DFT results

Crystal  Space group  Case  Theory  Remark  Isotropic ¹⁸³W hyperfine coupling a [MHz]
rutile tin dioxide  P4₂/mnm, tetragonal  substitutional tungsten on the tin site, charge +1, spin 1/2, about D2h symmetry, nucleus: W with 6 O at 1.95 to 1.99 Å, part of the defect and with the most spin  PBEsol on HSE06 geometries  transition-metal guests' couplings missed their lab check; sensitive to the k-mesh; much of the isotropic part may be the PAW potential's error; the PAW potential made test molecules' isotropic parts too large; the orbital term is left out, and may be large; the isotropic part lacks core polarization  -29.9
zinc-blende gallium arsenide  F-43m, cubic  substitutional tungsten on the gallium site, charge 0, spin 1/2, about D2d symmetry, nucleus: W with 4 As at 2.45 Å, part of the defect and with the most spin  PBEsol on HSE06 geometries  transition-metal guests' couplings missed their lab check; the ground state is unsure; much of the isotropic part may be the PAW potential's error; the PAW potential made test molecules' isotropic parts too large; the orbital term is left out, and may be large; the isotropic part lacks core polarization  -24.9
monoclinic HfO2  P21/c  Sn on Hf's site next to W on Hf's site, charge +1, spin 1/2, about C1 symmetry, nucleus: W with 7 O at 1.93 to 2.21 Å, part of the defect and with the most spin  DD-PBE0 on HSE06 geometries  transition-metal guests' couplings missed their lab check; much of the isotropic part may be the PAW potential's error; the PAW potential made test molecules' isotropic parts too large; the orbital term is left out, and may be large; the isotropic part lacks core polarization  -198
ordered Hf₀.₅Zr₀.₅O₂  Pc, monoclinic  complex formed by substitutional tungsten on the hafnium site and substitutional aluminum on the zirconium site, polar orthorhombic phase, Hf and Zr in alternate (001) planes, charge -1, spin 1, about C1 symmetry, nucleus: W with 7 O at 2.02 to 2.27 Å, part of the defect and with the most spin  PBEsol on HSE06 geometries  transition-metal guests' couplings missed their lab check; much of the isotropic part may be the PAW potential's error; the PAW potential made test molecules' isotropic parts too large; the orbital term is left out, and may be large; the isotropic part lacks core polarization  -113
wurtzite GaN  P63mc  interstitial W, charge +2, spin 1, about Cs symmetry, nucleus: W with 4 N at 1.96 to 2.54 Å and 1 Ga at 2.38 Å, part of the defect and with the most spin  HSE06 hybrid DFT  transition-metal guests' couplings missed their lab check; much of the isotropic part may be the PAW potential's error; the PAW potential made test molecules' isotropic parts too large; the orbital term is left out, and may be large; the isotropic part lacks core polarization; in a test radical the isotropic part was over 25% off the all-electron value  139